Simulation summary

rev-vdW-DF2 run on the reaction Co(tmeda)* → Co* + tmeda* on Si-terminated CoSi2(111) precovered with 2.7 Co per nm², 1.12 nm² cell, tmeda: tetramethylethylenediamine (remark: this method missed its lab check on clean surfaces' barriers; the barrier may be far too high, as the path may not begin at the reactant's lowest pose; the barrier may be far too high, as the top wasn't joined to the reactant; no saddle, as the path falls straight to the products) finished: peak energy of the proposed reaction pathway with respect to the adsorbed reactant = 0.96 eV, proposed-path E_max relative to infinitely separated product adsorbates = 0.94 eV